LDA gives Y2O2Se (space group No. 139) a formation energy from the elements of -3.39 eV per atom.

RPBE gives Os2AuZn4Ga (space group R-3m) a formation energy from the elements of 0.22 eV per atom.

r2SCAN+D3(BJ) predicts that Al2Se2Te (space group R3m) (remark: doubtful: it includes the strain energy of another functional's geometry) has a formation energy from the elements of -0.70 eV per atom.

GGA-PBE gives Au9Ag2CuIn3 (space group No. 156) a formation energy from the elements of -0.03 eV per atom.

GGA-PBEsol predicts that Co2NF (space group R3m) (remark: doubtful) has a formation energy from the elements of -0.45 eV per atom.

PBE+U predicts that NaTi2Cr6O13 (space group No. 148) has a formation energy from the elements of -2.56 eV per atom.

GGA-PBEsol predicts that Mo3Mn3IrPt (space group Pm) (remark: doubtful: it includes the strain energy of another functional's geometry) has a formation energy from the elements of -0.08 eV per atom.

SevenNet-0 (machine-learned potential) predicts that VSiC2 (space group No. 156) has a formation energy from the elements of 0.00 eV per atom.